Computed values

| Compound | Symmetry | System | Functional | Result |
|---|---|---|---|---|
| Al7BN8 | Cm | - | DFT-r2SCAN | density-of-states mass of conduction electrons 0.47 m₀; conduction band effective density of states Nc at 300 K 8.1e+18 cm^-3; gap to the next-higher conduction band 1.10 eV; hole mass 1.3 m₀; mdh* 2.0 m₀; hole effective density of states (Nv) at 300 K 7.2e+19 cm^-3 |
| C10H18MgN12O6 | P-1 | - | r²SCAN+rVV10 shifted to the HSE06 gap | lowest photon energy with direct absorption coefficient α_dir ≥ 1 μm⁻¹ 4.19 eV; calculated optical absorption onset relative to Eg 0.08 eV; lowest photon energy with direct absorption coefficient α_dir ≥ 10 μm⁻¹ 4.29 eV; direct contribution to the absorption coefficient at 589 nm 0.00 per μm; ideal solar conversion efficiency of a 0.5 micron thick PV cell without phonon-assisted absorption 0.0 % |
| ScMg2Ge | P4/mmm | - | DFT-r2SCAN | Mg quadrupolar coupling constant CQ (absolute value) 6.67 MHz; highest NQR transition frequency for Mg 1.91 MHz; principal EFG component Vzz at the Ge site 9.39 ×10²¹ V/m²; asymmetry parameter of the electric field gradient at Ge 0.00; Ge quadrupolar coupling constant CQ (absolute value) 44.5 MHz; highest NQR transition frequency for Ge 7.41 MHz |
| BaYPd2In4 | Amm2 | - | DFT-r2SCAN | mean Bader charge on barium atoms 1.14 e; mean Bader charge on yttrium atoms 1.65 e; mean Bader charge on palladium atoms -1.11 e; mean Bader charge on indium atoms -0.14 e |
| Ag2PbOsCl8 | P2/m | 189Os Mössbauer spectrum | r²SCAN+rVV10 | isomer shift δ at the Os site referred to the iridium-189 source 1.14 mm/s |
| La3Y3MgS8 | R-3m | - | DFT-r2SCAN | G 44.0 GPa; elastic modulus 112 GPa; ν 0.27; volumetric mass density 4.41 g/cm3; bulk modulus under hydrostatic loading 80.0 GPa; universal anisotropy index (5G_V/GR + KV/KR − 6) 1.3 |
| LaY2Co6 | P6/mmm | - | DFT-r2SCAN | plasma energy 2.10 eV; root-mean-square Fermi velocity 3.49 ×10⁵ m/s; λ × ρ0 41.5 ×10⁻¹⁶ Ω m²; lowest free-carrier plasma energy 1.24 eV; largest principal value of ωp 2.42 eV; product of resistivity and electron mean free path along the most favourable axis 32.6 ×10⁻¹⁶ Ω m² |
| RbNa2MnH6 | P21/c | - | DFT-r2SCAN | volume per atom 12.8 Å3/atom |
| SrMgPt | Pnma | - | DFT-r2SCAN | DOS at the Fermi level 0.31 per eV per atom |
| Rb2CuAuO4 | Amm2 | - | DFT-r2SCAN | density-of-states mass of conduction electrons 2.5 m₀; conduction band effective density of states Nc at 300 K 9.7e+19 cm^-3; gap to the next-higher conduction band 1.22 eV; hole mass 2.5 m₀; mdh* 7.6 m₀; hole effective density of states (Nv) at 300 K 5.3e+20 cm^-3 |
| TlBa2AcF8 | I-4m2 | - | DFT-r2SCAN | density-of-states mass of conduction electrons 5.5 m₀; conduction band effective density of states Nc at 300 K 3.2e+20 cm^-3; gap to the next-higher conduction band 0.60 eV; hole mass 4.4 m₀; mdh* 7.0 m₀; hole effective density of states (Nv) at 300 K 4.6e+20 cm^-3 |
| PtCuAg | P3m1 | - | DFT-r2SCAN | ΔEf -0.05 eV per atom |